Computed values

| formula | space group | case | theory | remark | result |
|---|---|---|---|---|---|
| MgCd2SSe2 | P-3m1 | - | PET-OMat-S (machine-learned potential) | - | shear modulus (Hill average) 33.68 GPa; Young's modulus (Hill average) 86.33 GPa; elastic constant C11 112.3 GPa; elastic constant C12 42.65 GPa; elastic constant C13 43.58 GPa; elastic constant C33 109.0 GPa |
| B-Nb2O5 | C2/c | +2% uniaxial strain along [010] | GLLB-SC | - | hole mass (harmonic mean over directions) 3.156 m_e |
| HfW | Pm-3m | +1.6% biaxial strain in the (110) plane | PET-OMAD-S (machine-learned potential) | without LO-TO splitting | top optical phonon 168 cm-1 |
| L12 CuPt3 | Pm-3m | - | PBEsol | - | bulk modulus 255 GPa |